DFT results

monoclinic VNbO<sub>4</sub> (vanadium niobium oxide) in Cm was studied in PBEsol, where its density of states N(E) averaged over approximately E<sub>F</sub> ± 0.4 eV equals 0.317 states/eV per atom, its spin polarization near the Fermi level equals 52.32 % and its maximum spin magnetic moment on a single atom equals 1.570 μB. Ti3O in P312 was studied in GFN1-xTB (tight binding), where its density of states N(E) averaged over approximately E<sub>F</sub> ± 0.4 eV equals 2.615 states/eV per atom.